DFT results

a-InGaZnO (In:Ga:Zn = 1:1:2), O atom (neighbours Ga at 1.87 Å (which has 4 O), Zn at 1.90 Å (3 O), In at 2.25 Å (6 O); 3.27 Å from the defect) at an O vacancy holding one H (charge 0; as H on metal; the missing O was bonded to 1 In, 1 Ga and 2 Zn; nearest metals In at 1.6 Å, Zn at 2.3 Å, Zn at 2.4 Å, Ga at 2.4 Å and Ga at 3.5 Å) | LAK on r2SCAN geometries (remark: a learned potential made the glass; this form is never the stable one in HSE06) | s-like net spin within the atom's PAW radius: 0.004 electrons | p-orbital spin population in the atom's PAW sphere: 0.061 electrons
a shorted capacitor of tetragonal (P42/nmc) Hf0.5Zr0.5O2 (100) between Pt(110) electrodes, 8 cation planes thick, ordered alloy, clamped to the polar phase's lattice, pseudocubic indices, fourfold axis in the plane along the polar phase's long axis, fcc Pt strained to fit the film, abrupt single-domain model | PBEsol with a finer k-mesh on r2SCAN+rVV10 geometries (remark: the same calculation in HSE06 missed its lab check; the electrode is strained by up to 5.7%; an electrode reconstructed) | mean electron SBH of the two contacts: 1.92 eV | hole barrier height averaged over both interfaces: 2.25 eV
gas-phase reaction In(CH$_3$O)Cl$_2$ + CH$_3$OH → In(CH$_3$O)$_2$Cl + HCl | collision-limit rate theory on PBE0-D3(BJ)//ωB97X-D3(BJ) (remark: the same calculation in ωB97M-V missed its lab check on rates; no saddle was found, and the real rate may be far lower) | log10 of an upper bound on the high-pressure-limit rate coefficient in cm³ molecule⁻¹ s⁻¹ at 100 °C: -22.6 | log10 of an upper bound on the high-pressure-limit rate coefficient in cm³ molecule⁻¹ s⁻¹ at 200 °C: -20.0 | log10 of an upper bound on the high-pressure-limit rate coefficient in cm³ molecule⁻¹ s⁻¹ at 300 °C: -18.3 | log10 of an upper bound on the high-pressure-limit rate coefficient in cm³ molecule⁻¹ s⁻¹ at 400 °C: -17.1
polar orthorhombic (Pca21) HfO2 with Sc on 6.25% of the cation sites and compensating vacancies on 1.56% of the O sites, (001) film at 0% biaxial strain, one quasi-random Hf30Sc2O63 cell, uniform polarization reversal with the polar and spacer layers swapping roles | HSE06 on r2SCAN+rVV10 geometries | theoretical energy band gap (at the transition state): 5.7 eV